First-principles data

| Compound | Case | Functional | Remark | Bader charge of the reacting Cu atom at the transition state [e] | Bader charge of the reacting Hf atom at the transition state [e] | Bader charge of the reacting Cl atom at the transition state [e] |
|---|---|---|---|---|---|---|
| clean Cu(111) surface | reaction HfCl4 → HfCl3* + Cl* at a full inhibitor layer of CF3C2H4SH (bound by CF3C2H4SH → C3H4SF3* + ½ H2; 6.1 per nm²), surface cell area 1.48 nm² | r²SCAN+rVV10 | a surface atom is drawn up, over an unknown barrier; an unconfirmed saddle | 0.55 | 2.51 | -0.69 |